Calculated properties

* Hf2O6PbSr (No. 107): DFT-PBE theoretical density 8.640 g/cc, avg. NN distance rNN 2.172 angstrom, lattice parameter along the a axis 5.858 angstrom, lattice constant c 8.376 angstrom, average of the 5 shortest interatomic distances from the Hf site 2.066 angstrom
* C3Ta2Ti (No. 164): DFT-PBE E_f -0.77 eV per atom
* HfSe4Ta (No. 10): DFT (LDA) E_f -1.06 eV per atom
* HfPb5C3Ge3 (P3m1), at 2 GPa: DFT-PBEsol lattice parameter along the a axis 3.523 angstrom, lattice constant c 24.06 angstrom, theoretical density 9.427 g/cc, avg. NN distance rNN 2.458 angstrom, shortest center-to-vertex distance in the Pb coordination polyhedron 2.212 angstrom, distance from lead to the furthest atom in its first coordination sphere 2.973 angstrom
* CrN6Nb2Ta2W (No. 174): PET-OMat-S (machine-learned potential) elastic stiffness coefficient c44 133.7 GPa, Hill-averaged Poisson ratio 0.304, polycrystalline longitudinal sound velocity 6.395 km/s, transverse sound velocity vt of the polycrystalline aggregate 3.395 km/s, Debye temperature from elastic wave velocities 506.2 K
* ruthenium oxide (No. 136): PW91 electronic density of states near the Fermi level (within about 0.2 eV) 0.586 states/eV per atom
* Ag2Al2CuIr (No. 115): MACE-MPA-0 (machine-learned potential) E_f -0.09 eV per atom
* S4SnZr (No. 164), at the lattice parameters of TiSnS4: PBE+D3(BJ) G_VRH 31.82 GPa, E_VRH 80.31 GPa, elastic stiffness coefficient c11 166.3 GPa, elastic stiffness coefficient c12 45.70 GPa, elastic stiffness coefficient c13 20.40 GPa